First-principles data

| formula | space group | theory | result |
|---|---|---|---|
| MoZrTa2P4 | P3m1, no. 156 | PET-MAD-S 1.6 (machine-learned potential) | VRH shear modulus G 111.5 GPa; E_VRH 269.9 GPa; elastic tensor component C11 251.1 GPa; elastic tensor component C12 75.39 GPa; elastic tensor component C13 107.8 GPa; elastic tensor component C33 335.2 GPa |
| Cd5S2Te3 | Imm2, no. 44 | Stillinger-Weber (force field) | VRH shear modulus G 25.63 GPa; E_VRH 65.40 GPa; VRH Poisson's ratio 0.276; longitudinal acoustic velocity (polycrystalline average) 3.853 km/s; polycrystalline shear wave velocity 2.144 km/s; Debye temperature Θ_D from the average sound velocity 228.6 K |
| AlInBP3 | Pmn2_1, no. 31 | PET-OMAD-S (machine-learned potential) | VRH shear modulus G 49.23 GPa; E_VRH 124.8 GPa; VRH Poisson's ratio 0.267; H_V (empirical estimate) 7.434 GPa; longitudinal acoustic velocity (polycrystalline average) 6.472 km/s; polycrystalline shear wave velocity 3.647 km/s |
| Ca4SbTe2Cl | I4/mmm | PET-MAD-S 1.6 (machine-learned potential) | VRH shear modulus G 24.80 GPa; E_VRH 60.07 GPa; elastic tensor component C11 89.13 GPa; elastic tensor component C12 13.48 GPa; elastic tensor component C13 13.79 GPa; elastic tensor component C33 57.34 GPa |